First-principles data

## low-density amorphous InGaZnO4 (4.75 g/cm³), Zn atom (bonded to 4 O at 1.87 to 2.05 Å), defect-free, quenched sample 5
r²SCAN with semicore states results
remark: such values missed their lab check; a learned potential made the glass
QCC C_Q for Zn-67: 27.6 MHz